When an isolated Pt adatom on Co(0001) under 3% biaxial tensile strain is calculated with RPBE, the shortest distance to an Co atom at the most stable adsorption site is 2.43 Å, the zad − z_top(clean) at the lowest-energy site is 1.88 Å, the Bader charge at the lowest-energy site is -0.54 e and the abs(μ_spin) on the adatom (Hirshfeld, lowest site) is 0.64 μ_B.